Simulation summary

SevenNet-l3i5 (machine-learned potential) predicts that hexagonal SrPtGa (space group P63/mmc) has a formation energy of -0.83 eV per atom.

DFT (PBEsol) gives MoIrGeSi (space group Cmmm) a formation energy of -0.28 eV per atom.

MACE-MPA-0 (machine-learned potential) predicts that rhombohedral Ca2Pd3Au (space group R-3m) has a formation energy of -0.74 eV per atom.

AM05 gives tetragonal TaW3 (space group P4/mmm) a formation energy of -0.09 eV per atom.

HSE06 hybrid DFT gives monoclinic InAlGa2PSb3 (space group Cm) a formation energy of -0.26 eV per atom.

HSE06 hybrid DFT gives Ag3Bi (space group Pmmn) a formation energy of 0.02 eV per atom.

rev-vdW-DF2 gives rhombohedral Ge3Sn6C (space group R3m) (remark: doubtful: it includes the strain energy of another functional's geometry) a formation energy of 0.34 eV per atom.

r2SCAN+D3(BJ) predicts that La4TeSe3S2 (space group Pm) has a formation energy of -2.16 eV per atom.

optB88-vdW gives ScSbSe (space group I4/mmm) a formation energy of -1.03 eV per atom.

PET-MAD-S 1.6 (machine-learned potential) predicts that tetragonal BeHgPb2As4 (space group I-42m) has a formation energy of -0.02 eV per atom.

PET-OMat-S (machine-learned potential) gives orthorhombic TaNbRu3 (space group Cmcm) a formation energy of -0.16 eV per atom.

r2SCAN+D3(BJ) gives Sb2Se2BrCl (space group Cm) a formation energy of -0.57 eV per atom.